Calculated properties

Formula & Space group & System & Method & Remark & Result \\
\hline
CHCCHC* dissociation to CCHCC* + H* on the RuAl(110) surface exposing both Al and Ru & - & - & r²SCAN+rVV10//rev-vdW-DF2 & the same calculation in rev-vdW-DF2 missed its lab check; the slab's lower magnetic state isn't used & E$_{TS}$ − E$_{IS}$, with the adsorbed reactant as initial state 0.71 eV \\
tetragonal (P42/nmc) HfO2 with Tb on 12.5% of the cation sites and compensating vacancies on 3.12% of the O sites & - & stress-free, one quasi-random Hf28Tb4O62 cell & HSE06 on r²SCAN+rVV10 geometries & not checked against measurements; the tetragonal cell is distorted, and is tetragonal only on average; 4f levels left out & highest occupied state relative to that of the ferroelectric Pca2_1 phase (anion alignment) 0.03 eV; CBM relative to the polar Pca21 phase's CBM, anion-aligned 0.62 eV \\
Ga-Zn-O in the amorphous phase (Ga:Zn at. ratio 1:5) & - & H atom (neighbours Zn at 1.64 Å (which has 3 O), Zn at 1.70 Å (3 O); nearest O at 2.56 and 2.58 Å) at interstitial H (charge -1; as H on metal; nearest metals Zn at 1.6 Å, Zn at 1.7 Å, Zn at 2.4 Å, Zn at 2.4 Å and Zn at 3.0 Å) & HSE06 on r²SCAN geometries & such values missed their lab check, which had only other elements; a learned potential made the glass; usually not the lowest form at this charge & ²H quadrupolar coupling constant (C_Q) -0.050 MHz; η (EFG) 0.77 \\
atomic N adsorbate on the Ru(10$\bar{1}$1) slab & - & N coverage 1.5 atoms/nm², lowest-energy site & rev-vdW-DF2 & this method missed its lab check on pure metals & N chemisorption energy (gas ref. NH$_{3}$ − 3/2 H$_{2}$, exothermic negative) -0.35 eV \\
cobalt disilicide (CoSi$_{2}$) & Fm$\bar{3}$m & pair made of a cobalt-site vacancy and a chromium interstitial (V$_{Co}$–Cr$_{i}$), in a hole beside the vacant site & RPBE & it's magnetic in only some functionals & local magnetic moment of the Cr defect atom, positive when parallel to the cell's total moment 0.72 μB \\
surface-bound HF on (210)-oriented HfSi (silicon termination, axial lengths b < c < a) & - & - & detailed balance with unit sticking on r²SCAN+rVV10//rev-vdW-DF2 & the same calculation in rev-vdW-DF2 missed its lab check on binding energies & log10 k$_{des}$(200 °C) in s⁻¹ 7.1; log10 k$_{des}$(300 °C) in s⁻¹ 8.5; log10 k$_{des}$(400 °C) in s⁻¹ 9.4 \\
In-Ga-Zn oxide (amorphous, 2:1:2 metal atomic ratio) & - & O atom (bonded to 2 In and 2 Zn at 1.90 to 2.19 Å), sample 7, generated by quenching, no defect introduced & LAK on r²SCAN geometries & such values missed their lab check; a learned potential made the glass & C_Q (e²qQ/h) of ¹⁷O 3.96 MHz \\
β-Si$_{3}$N$_{4}$ (0001) facet functionalized with NH$_{2}$ at 6.0/nm² and NH at 6.0/nm² & - & N atom (in C6H18N3Si; bonded to 2 C and Si; one of 3 alike) of the adsorbed product of the step N-H* + SiH(NMe2)3 → N-Si(NMe2)3* + H2, 0.67 nm⁻² coverage & r²SCAN on r²SCAN+rVV10 geometries & the product may have lower forms & ground-state QTAIM charge of N -1.54 e; Bader charge of N with the core hole (hole charge included) -1.32 e; Bader electrons gained by the adsorbate upon core-hole creation (overestimates the charge transfer) 0.11; range of initial-state N 1s core-level shifts among like atoms (max − min) 0.25 eV \\
Si–H oxidation in Si(SiH$_{3}$)F$_{2}$–H (Si cluster model) by H$_{2}$SO$_{5}$(aq) & - & 3 more explicit waters, c(etchant) = 1 mol/L, etchant preassembled, oxidation in multiple steps & r²SCAN-D4/SMD//B3LYP-D4 & this method missed its lab check & Gibbs free energy of association of the separated reactants into the reactant complex at 25 °C 23.3 kJ mol⁻¹; relative Gibbs energy of the intermediate adduct (25 °C, separated reactants taken as zero) 49.3 kJ mol⁻¹; free energy of the second transition state (H–O bond forming, Si–H and O–O bonds breaking, hydrogen transfer) with respect to the isolated reactants at 25 °C 53.8 kJ mol⁻¹; product-complex free energy at 25 °C, referenced to the free reactants -437.2 kJ mol⁻¹ \\
hafnium dioxide (HfO$_{2}$) & Pca2$_{1}$ & tungsten replacing hafnium (WHf), spin-1/2 center with charge +1 and roughly C1 symmetry & DD-PBE0 on HSE06 geometries & the electron may be partly the host's own & total spin population on the Hf atoms 0.03 electrons; total spin population on the O atoms 0.21 electrons; total spin population on the W atoms 0.75 electrons \\
hafnium zirconate (HfZrO$_{4}$) & Pc & pair made of tungsten replacing hafnium and lanthanum replacing zirconium (WHf–LaZr), polar orthorhombic phase, Hf and Zr in alternate (001) planes, charge 0, spin 1/2, about C1 symmetry, nucleus: Zr with 7 O at 2.03 to 2.26 Å, 3.48 Å from the atom with the most spin & HSE06 & not checked against measurements & quadrupole interaction constant eQV_zz/h for zirconium-91 15.8 MHz; quadrupole asymmetry parameter 0.71 \\
bare rutile TiO$_{2}$(110) & - & ordered monolayer of the carboxylic acid C12H24O2 (R-COOH → RCOO* + H*, R = undecyl, H* on a surface anion), 3.49 molecules/nm², 2 per cell & BEEF-vdW on rev-vdW-DF2 geometries & this kind of calculation missed its lab check; sensitive to the slab's thickness; such changes were mostly too negative & change in work function after coating, taken as the vacuum-level step with band bending neglected -1.12 eV \\
Zn_Al near the a-Al$_{2}$O$_{3}$/a-In$_{3}$GaZn$_{2}$O$_{8}$ interface & - & z = 0.7 Å into a-Al$_{2}$O$_{3}$ (z = 0 at interface 2), bonding neighbors: 5 O & r2SCAN & one site in one model; shallow levels aren't counted & q for E$_{VBM}$ ≤ E$_{F}$ ≤ E$_{CBM}$ in a-In$_{3}$GaZn$_{2}$O$_{8}$ -1 e \\
Hf-N bond breaking by aqueous HF etchant on surface-oxidized Hf nitride (surface cluster model HfF$_{3}$-NHHf(OH)$_{3}$) & - & with 3 extra explicit water molecules and 1 M etchant, route where the new group first attaches to the metal & r²SCAN-D4/SMD//B3LYP-D4 & this method missed its lab check; the change with temperature is unreliable; the metal has fewer neighbors than in many solids, so may react far more easily than its film; the metal may hold too few waters; ωB97M-V's barriers on metals are below measured ones; forms with a further bridge, which can be much lower, were left out & decadic logarithm of the Eyring–Polanyi rate per bond in s⁻¹ at 80 °C with etchant at 1 mol dm⁻³ 3.3 \\
zinc-blende CdTe & F-43m & F on Te's site, net spin 1 μB at charge 0 and 0 μB at charge -1 & r2SCAN & one charge is never the lowest (negative U); it has rearranged away from the named sites; such energies were too low in their lab check & vertical optical ionization energy, electron to the conduction band, initial charge state -1 0.94 eV; vertical optical emission energy, defect to valence band, charge -1 before capture 0.24 eV \\
wurtzite AlN & P63mc & Mo on Al's site, net spin 0 μB at charge +3 and 1 μB at charge +2 & r2SCAN & such barriers missed their lab check, and real ones can be far lower & classical hole capture barrier at charge +2 from the configuration coordinate diagram 0.00 eV; Marcus barrier height for hole trapping at the defect with charge +2 0.00 eV \\
ZrSiO4 & I41/amd & N on O's site next to a vacancy of O, charge +2, spin 1/2, about Cs symmetry, nucleus: Si with 3 O at 1.63 Å and 1 N at 1.77 Å, 1.77 Å from the atom with the most spin & PBEsol on HSE06 geometries & the isotropic part lacks core polarization & Si-29 contact hyperfine constant 28.1 MHz; A$_{dip}$(²⁹Si) (A∥ = A$_{iso}$ + 2A_dip) 0.94 MHz \\
amorphous In-Ga-Zn oxide (In:Ga:Zn = 2:1:1) & - & Zn atom (neighbours O at 1.94, 2.05, 2.16 and 2.19 Å; H at 1.66 Å; nearest metal In at 3.09 Å; 1.66 Å from the defect) at an O vacancy holding one H (charge -1; as H on metal; the missing O was bonded to 1 In, 1 Ga and 1 Zn; nearest metals Ga at 1.5 Å, In at 1.8 Å, Zn at 2.1 Å, In at 3.6 Å and In at 3.6 Å) & HSE06 on r²SCAN geometries & such values missed their lab check; a learned potential made the glass; it may ionize in a larger cell; metals trap two of the electrons, and in HSE06 such forms are almost never as stable as charge +1 & ⁶⁷Zn quadrupole coupling constant (C_Q) -28.8 MHz; η (EFG) 0.85 \\
cubic SrTiO3 (Pm-3m) with Y on 12.5% of the Sr sites (2.1×10²¹ cm⁻³) & - & periodic array of neutral dopants, at the undoped r2SCAN lattice, no spin-orbit coupling & LAK on r²SCAN geometries & not checked against measurements; forms that distort the whole host were lower & doping-induced valence band edge shift (aligned at the host cores) -0.100 eV; spectral weight retained by the valence band edge 98 %; Y share of the VB edge 0.2 %; doping-induced conduction band edge shift (aligned at the host cores) 0.105 eV; conduction-band-edge spectral weight after doping 99 %; fraction of the conduction band edge state on yttrium 1.2 % \\
C vacancy with added 3 H near the interface of nitrided SiO2 on the polar faces of 4H-SiC & - & 3.8 Å into 4H-SiC from interface 1, Si face (0001) of 4H-SiC against nitrided SiO$_{2}$ & HSE06 & one site in one model; one charge is only metastable; this method missed its lab check & thermodynamic transition level ε(+2/+1) relative to the 4H-SiC valence band maximum -0.89 eV \\
fluorinated wurtzite ZnO(10-10), with 11.9 F per nm² & - & C atom (bonded to H and 2 C) of intact adsorbed acetylacetone (enol), coverage 0.75 per nm² & PBEsol ΔSCF on r²SCAN+rVV10 geometries & not checked against measurements; the surface is metastable, as it has a lower form; at best metastable, as a reacted form is lower; a bond of the surface opens & BE(C 1s) − BE(C 1s of C bonded to H and 2 C in Hacac gas) 0.92 eV \\
bixbyite lanthanum(III) oxide & - & niobium replacing lanthanum (NbLa), Wyckoff position 24d, coordinated by 6 O at an average distance of 2.45 Å & r²SCAN with HSE06 band edges & - & upper limit of the stable charge-state range 2 e \\
aqueous cleavage of the Ge-Ge bond of Ge(GeH$_{3}$)$_{2}$(OH)-GeH$_{3}$ (a cluster model of germanium) by HF with H$_{3}$O⁺ & - & explicit solvation by 3 extra waters, 1 molar etchant in preassociated form, associative channel & ωB97M-V/SMD//B3LYP-D4 & this method missed its lab check; ωB97M-V's barriers for Ge and SiGe are far above those from measured etch rates & gas-phase ΔE$_{el}$ part of the activation Gibbs energy at 25 °C 221.8 kJ mol⁻¹; continuum solvation component of the Gibbs free energy barrier at 25 °C -85.4 kJ mol⁻¹; vibrational zero-point term in the activation Gibbs energy at T = 25 °C 1.7 kJ mol⁻¹; thermal correction to ΔH‡ at 25 °C (ZPE not included) -8.0 kJ mol⁻¹; entropy correction (-TΔS) to the Gibbs activation energy at 25 °C 16.9 kJ mol⁻¹ \\
the sublimation 1/2 In2(mmp)2(Me)4(s) → InC7H17O2(g) & - & molecular crystal, space group P21/c, 2 formula units per primitive cell & r²SCAN-D4//rev-vdW-DF2 & the same calculation in rev-vdW-DF2 missed its lab check on differences between like compounds & heat of sublimation at 298 K 139.8 kJ mol⁻¹ \\
single N atom inserted into amorphous Ru$_{80}$P$_{20}$ & - & in one cell, at the highest saddle of the easiest endless path, with nearby atoms Ru 1.92, Ru 1.92, Ru 1.99, Ru 2.31, Ru 2.45 Å away, without zero-point energy & RPBE on rescaled r²SCAN geometries & not checked against measurements; for H in metallic glasses such barriers are mostly above the measured ones; a learned potential made the glass & activation energy Q$_{p}$ for permeation from gaseous N$_{2}$ on a per-atom basis 1.96 eV; activation energy of the diffusion coefficient 0.97 eV \\
gas-phase protolysis Ru(MeCp)2 + HCl → Ru(MeCp)Cl + MeCpH & - & MeCpH: 1-methylcyclopentadiene & ωB97M-V//ωB97X-D3(BJ) & - & ratio of the Eckart tunneling-corrected to the uncorrected rate constant for the highest TS at 100 °C 1; ratio of the Eckart tunneling-corrected to the uncorrected rate constant for the highest TS at 200 °C 1; ratio of the Eckart tunneling-corrected to the uncorrected rate constant for the highest TS at 300 °C 1; ratio of the Eckart tunneling-corrected to the uncorrected rate constant for the highest TS at 400 °C 1 \\
a shorted capacitor of wurtzite Al0.67Sc0.33N (0001) between Pt(111) electrodes & - & 8 cation planes thick, ordered alloy with zigzag chains of the rarer cation, fcc Pt strained to fit the film, abrupt single-domain model, polarized from bottom to top, with one added H atom in the layer of cation plane 3 from the bottom, one per 55 Å², neutral cell & r²SCAN+rVV10 & not checked against measurements & d(H–Sc) from the added H to the nearest Sc, relaxed 2.18 Å; d(H–N) from the added H to the nearest N, relaxed 1.03 Å; d(H–Al) from the added H to the nearest Al, relaxed 2.10 Å \\
zircon-type hafnium orthosilicate & - & pair made of a silicon-site vacancy and titanium replacing hafnium (VSi–TiHf), charge -3, spin 1/2, about Cs symmetry, nucleus: Hf with 8 O at 1.92 to 2.36 Å, 4.5 Å from the atom with the most spin & PBEsol on HSE06 geometries & - & ∫(ρ↑ − ρ↓) dV over the atom's Voronoi cell 0.004 electrons \\
In-Ga-Zn oxide (amorphous, 5:1:6 metal atomic ratio) & - & Ga atom (bonded to 5 O at 1.82 to 2.16 Å), sample 6, generated by quenching, no defect introduced & LAK on r²SCAN geometries & such values missed their lab check; a learned potential made the glass & ⁷¹Ga quadrupolar coupling constant C_Q 17.1 MHz \\
Ge solute at the Σ9(221)[1$\bar{1}$0] STGB in fcc Rh & - & solute coverage of one atom per 0.87 nm² & RPBE & only its sign in r2SCAN was checked against measurements & Rice-Wang strengthening energy per solute atom (positive = strengthening, negative = embrittling), solute in its most stable site on either fracture surface -0.86 eV \\
gas-phase ligand-exchange intermediate (reactants WOF$_{4}$ + Al(CH$_{3}$)$_{2}$Cl, products WOClF$_{3}$ + Al(CH$_{3}$)$_{2}$F) & - & spin singlet, original and newly formed bonds coexisting & ωB97X-D3(BJ) & - & entropy difference ΔS vs. free reactants (298 K, 1 bar) -178.2 J/(mol K); net Hirshfeld charge on the first reactant moiety -0.08 e \\
antipolar orthorhombic (Pbca) HfO2 with S on 6.25% of the anion sites & - & fully relaxed Hf$_{32}$O$_{60}$S$_{4}$ supercell & LDA & not checked against measurements & ΔE vs. Pca2_1 -32.4 meV per formula unit \\